First-principles data

We ran WC on NbN [Amm2] (under -1.2% of biaxial strain in the (10-10) plane) and found that its density of states within about 0.4 eV of the Fermi level is 0.138 states/eV per atom.
We ran optB88-vdW on a neutral Ti-on-Zr antisite defect in N₄Ti₃Zr [Pm-3m] (32-atom cell) and found that its density of states within about 0.4 eV of the Fermi level is 0.444 states/eV per atom.
We ran rev-vdW-DF2 on Ag (remark: doubtful) and found that its density of states within about 0.4 eV of the Fermi level is 0.314 states/eV per atom.
We ran DFT (PBEsol) on NW [P6₃mc] and found that its density of states within about 0.4 eV of the Fermi level is 0.661 states/eV per atom.
When a Ga dopant on a Si site (next to 4 C) in C₃GeSi₄ [Amm2] (1 in 16) is calculated with DFT-LDA, the density of states within about 0.4 eV of the Fermi level is 0.078 states/eV per atom.
We ran rev-vdW-DF2 on a Cl dopant on a Se site (site 4 of 4) in Se₄TaW [P-3m1] (1 in 24) and found that its density of states within about 0.4 eV of the Fermi level is 0.351 states/eV per atom.
When CSi₇ [P-4m2] is calculated with GFN1-xTB (tight binding), the density of states within about 0.4 eV of the Fermi level is 0.086 states/eV per atom.
When a Si dopant on a P site in AsPTa₂ [Imm2] (under -1% of biaxial strain in the (001) plane ({001} on the underlying tetragonal axes), 20% Si) is calculated with LDA+SOC, the density of states within about 0.4 eV of the Fermi level is 0.278 states/eV per atom.
When Al₂TaTi [Pmmm] is calculated with DFT (PBE), the density of states within about 0.4 eV of the Fermi level is 0.635 states/eV per atom.
We ran WC on PbSi3C2Ge2 [Cmm2] and found that its density of states within about 0.4 eV of the Fermi level is 0.289 states/eV per atom.
We ran r²SCAN+D3(BJ)-ATM on a neutral Al-site vacancy in Al₂C₃Zr₅ [C2/m] (30-atom cell) and found that its density of states within about 0.4 eV of the Fermi level is 0.373 states/eV per atom.
When Bi substituting for Sn (next to 3 Ge and 1 Si) in Si2GeSn [P3m1] (25% Bi) is calculated with DFT (PBE) (remark: doubtful), the density of states within about 0.4 eV of the Fermi level is 0.237 states/eV per atom.